FeNb₂ (I4/mcm) was studied in r²SCAN, where its density of states within about 0.4 eV of the Fermi level equals 1.095 states/eV per atom.